Calculated properties

Crystal; Case; Functional; R(H-Cl) in the transition-state geometry, new bond [angstrom]; Length of the shortest of 3 scissile H–Cu bonds in the TS geometry [angstrom]; Length of the longest of 3 scissile H–Cu bonds in the TS geometry [angstrom]; Length of the shortest of 3 scissile Cl–Cu bonds in the TS geometry [angstrom]; Length of the longest of 3 scissile Cl–Cu bonds in the TS geometry [angstrom]; Lower bound on the size of the imaginary frequency along the reaction coordinate at the TS [cm^-1]
adsorbate-free Cu(111); "reaction Cl* + H* → HCl (ligand's removal by adsorbed hydrogen; following HCl → Cl* + H*), slab model with a 0.88 nm² lateral cell"; r2SCAN+rVV10; 1.57; 1.92; 3.12; 2.45; 3.87; 697